DFT results

1. TaPd [#129], r2SCAN lattice parameters and atomic positions: HSE06 + Boltzmann transport with a constant mean free path (remark: the same calculation in r2SCAN missed its lab check; a component's sign depends on the scattering that is assumed; so anisotropic that a polycrystal's value can lie far from the mean) ordinary Hall coefficient for B ∥ a and ω_cτ ≪ 1 at 295 K (R_H < 0 for electrons) 1.49 ×10⁻¹⁰ m³/C, ordinary part of the weak-field Hall coefficient at 295 K for H//c (R_H < 0 if electron-like) -0.009 ×10⁻¹⁰ m³/C, ordinary Hall coefficient R_0 in the weak-field limit at 295 K, averaged over directions (negative for electron-like carriers) 0.991 ×10⁻¹⁰ m³/C
2. Li2PtSb [F-43m], r2SCAN structure: HSE06 + Boltzmann transport with a constant mean free path (remark: the same calculation in r2SCAN missed its lab check) ordinary low-field Hall coefficient R_H at 295 K (negative for electrons) 2.54 ×10⁻¹⁰ m³/C
3. C15b ZrCu₅, r2SCAN lattice parameters and atomic positions: r²SCAN + Boltzmann transport with a constant relaxation time (remark: this method missed its lab check on Hall coefficients for a constant mean free path; the mean Hall coefficient's sign depends on the scattering that is assumed) ordinary low-field Hall coefficient R_H at 295 K (negative for electrons) -0.575 ×10⁻¹⁰ m³/C
4. C15 ZrMo₂, r2SCAN lattice parameters and atomic positions: r²SCAN + Boltzmann transport with a constant mean free path (remark: this method missed its lab check; the bands' parts of the mean Hall coefficient nearly cancel, so unequal scattering could change even its sign) ordinary low-field Hall coefficient R_H at 295 K (negative for electrons) 0.202 ×10⁻¹⁰ m³/C
5. YNiSi₃ [#65], r²SCAN geometry, a < c < b setting: r²SCAN + spin-orbit coupling + Boltzmann transport with a constant relaxation time (remark: the same calculation in r2SCAN missed its lab check on Hall coefficients for a constant mean free path; a component's sign depends on the scattering that is assumed; so anisotropic that a polycrystal's value can lie far from the mean) ordinary Hall coefficient for B ∥ a and ω_cτ ≪ 1 at 295 K (R_H < 0 for electrons) 1.09 ×10⁻¹⁰ m³/C, initial slope dρ_H/dB of the ordinary Hall resistivity for B ∥ b at 295 K (negative if electron-like) 2.98 ×10⁻¹⁰ m³/C, ordinary part of the weak-field Hall coefficient at 295 K for H//c (R_H < 0 if electron-like) 0.087 ×10⁻¹⁰ m³/C, ordinary Hall coefficient R_0 in the weak-field limit at 295 K, averaged over directions (negative for electron-like carriers) 1.39 ×10⁻¹⁰ m³/C
6. β-IrSn₄, r2SCAN lattice parameters and atomic positions: r²SCAN + Boltzmann transport with a constant mean free path (remark: this method missed its lab check; the bands' parts of the mean Hall coefficient nearly cancel, so unequal scattering could change even its sign) ordinary Hall coefficient for B ∥ a and ω_cτ ≪ 1 at 295 K (R_H < 0 for electrons) 2.84 ×10⁻¹⁰ m³/C, ordinary part of the weak-field Hall coefficient at 295 K for H//c (R_H < 0 if electron-like) 3.04 ×10⁻¹⁰ m³/C, ordinary Hall coefficient R_0 in the weak-field limit at 295 K, averaged over directions (negative for electron-like carriers) 2.91 ×10⁻¹⁰ m³/C
7. Laves phase RbBi₂, r2SCAN lattice parameters and atomic positions: LAK + Boltzmann transport with a constant mean free path (remark: the same calculation in r2SCAN missed its lab check; without dispersion, so weakly bound layers or chains may lie too far apart) ordinary low-field Hall coefficient R_H at 295 K (negative for electrons) -0.550 ×10⁻¹⁰ m³/C
8. Y₃Pd₂ [#148], r2SCAN lattice parameters and atomic positions: LAK + Boltzmann transport with a constant relaxation time (remark: the same calculation in r2SCAN missed its lab check on Hall coefficients for a constant mean free path; a lower, magnetic state may exist) ordinary Hall coefficient for B ∥ a and ω_cτ ≪ 1 at 295 K (R_H < 0 for electrons) -3.13 ×10⁻¹⁰ m³/C, ordinary part of the weak-field Hall coefficient at 295 K for H//c (R_H < 0 if electron-like) -1.43 ×10⁻¹⁰ m³/C, ordinary Hall coefficient R_0 in the weak-field limit at 295 K, averaged over directions (negative for electron-like carriers) -2.56 ×10⁻¹⁰ m³/C
9. LiPt [#187]: RPBE + Boltzmann transport with electron-phonon scattering (remark: the same calculation in r2SCAN missed its lab check on Hall coefficients for a constant mean free path; so anisotropic that a polycrystal's value can lie far from the mean) ordinary Hall coefficient for B ∥ a and ω_cτ ≪ 1 at 295 K (R_H < 0 for electrons) -1.16 ×10⁻¹⁰ m³/C, ordinary part of the weak-field Hall coefficient at 295 K for H//c (R_H < 0 if electron-like) 2.32 ×10⁻¹⁰ m³/C, ordinary Hall coefficient R_0 in the weak-field limit at 295 K, averaged over directions (negative for electron-like carriers) 0.005 ×10⁻¹⁰ m³/C
10. CsCl-type LiPb, r2SCAN lattice parameters and atomic positions: HSE06 + Boltzmann transport with a constant relaxation time (remark: the same calculation in r2SCAN missed its lab check on Hall coefficients for a constant mean free path; the lattice has imaginary phonons at 295 K in one or more functionals) ordinary low-field Hall coefficient R_H at 295 K (negative for electrons) -0.153 ×10⁻¹⁰ m³/C
11. Na₂Ca₂Ta₃O₁₀ [#139], r2SCAN lattice parameters and atomic positions: r²SCAN + spin-orbit coupling + Boltzmann transport with a constant relaxation time (remark: the same calculation in r2SCAN missed its lab check on Hall coefficients for a constant mean free path; the mean Hall coefficient's sign depends on the scattering that is assumed; may not be converged; so anisotropic that a polycrystal's value can lie far from the mean; numerically unsure, as it hardly conducts in one direction) ordinary Hall coefficient for B ∥ a and ω_cτ ≪ 1 at 295 K (R_H < 0 for electrons) -6.09 ×10⁻¹⁰ m³/C, ordinary part of the weak-field Hall coefficient at 295 K for H//c (R_H < 0 if electron-like) -14.6 ×10⁻¹⁰ m³/C, ordinary Hall coefficient R_0 in the weak-field limit at 295 K, averaged over directions (negative for electron-like carriers) -8.91 ×10⁻¹⁰ m³/C
12. Ca₅Cu₂Cd [#140], r2SCAN lattice parameters and atomic positions: PBEsol + Boltzmann transport with a constant relaxation time (remark: the same calculation in r2SCAN missed its lab check on Hall coefficients for a constant mean free path; a component's sign depends on the scattering that is assumed) ordinary Hall coefficient for B ∥ a and ω_cτ ≪ 1 at 295 K (R_H < 0 for electrons) -3.62 ×10⁻¹⁰ m³/C, ordinary part of the weak-field Hall coefficient at 295 K for H//c (R_H < 0 if electron-like) -2.48 ×10⁻¹⁰ m³/C, ordinary Hall coefficient R_0 in the weak-field limit at 295 K, averaged over directions (negative for electron-like carriers) -3.25 ×10⁻¹⁰ m³/C
13. Ca2Ag7 [Cmcm], r2SCAN structure, axes b < a < c: r²SCAN + spin-orbit coupling + Boltzmann transport with a constant mean free path (remark: the same calculation in r2SCAN missed its lab check) ordinary Hall coefficient for B ∥ a and ω_cτ ≪ 1 at 295 K (R_H < 0 for electrons) 4.69 ×10⁻¹⁰ m³/C, initial slope dρ_H/dB of the ordinary Hall resistivity for B ∥ b at 295 K (negative if electron-like) 2.02 ×10⁻¹⁰ m³/C, ordinary part of the weak-field Hall coefficient at 295 K for H//c (R_H < 0 if electron-like) 4.54 ×10⁻¹⁰ m³/C, ordinary Hall coefficient R_0 in the weak-field limit at 295 K, averaged over directions (negative for electron-like carriers) 3.75 ×10⁻¹⁰ m³/C
14. La3Ir2 [R-3], r2SCAN structure: LAK + Boltzmann transport with a constant mean free path (remark: the same calculation in r2SCAN missed its lab check; the structure isn't fully relaxed) ordinary Hall coefficient for B ∥ a and ω_cτ ≪ 1 at 295 K (R_H < 0 for electrons) -2.41 ×10⁻¹⁰ m³/C, ordinary part of the weak-field Hall coefficient at 295 K for H//c (R_H < 0 if electron-like) -8.58 ×10⁻¹⁰ m³/C, ordinary Hall coefficient R_0 in the weak-field limit at 295 K, averaged over directions (negative for electron-like carriers) -4.47 ×10⁻¹⁰ m³/C
15. 1T-HfTe2 [P-3m1], r2SCAN structure: r²SCAN + spin-orbit coupling + Boltzmann transport with a constant mean free path (remark: the same calculation in r2SCAN missed its lab check; without dispersion, so weakly bound layers or chains may lie too far apart; it has a gap, or nearly one, in some functional, so may be no metal; the lattice has imaginary phonons at 295 K in one or more functionals; the mean Hall coefficient's sign depends on the scattering that is assumed; so anisotropic that a polycrystal's value can lie far from the mean) ordinary Hall coefficient for B ∥ a and ω_cτ ≪ 1 at 295 K (R_H < 0 for electrons) -154 ×10⁻¹⁰ m³/C, ordinary part of the weak-field Hall coefficient at 295 K for H//c (R_H < 0 if electron-like) 12.5 ×10⁻¹⁰ m³/C, ordinary Hall coefficient R_0 in the weak-field limit at 295 K, averaged over directions (negative for electron-like carriers) -98.2 ×10⁻¹⁰ m³/C
16. SrNi₂P₂ [#139], r2SCAN lattice parameters and atomic positions: HSE06 + Boltzmann transport with a constant mean free path (remark: the same calculation in r2SCAN missed its lab check; a component's sign depends on the scattering that is assumed; so anisotropic that a polycrystal's value can lie far from the mean) ordinary Hall coefficient for B ∥ a and ω_cτ ≪ 1 at 295 K (R_H < 0 for electrons) 0.043 ×10⁻¹⁰ m³/C, ordinary part of the weak-field Hall coefficient at 295 K for H//c (R_H < 0 if electron-like) 0.359 ×10⁻¹⁰ m³/C, ordinary Hall coefficient R_0 in the weak-field limit at 295 K, averaged over directions (negative for electron-like carriers) 0.148 ×10⁻¹⁰ m³/C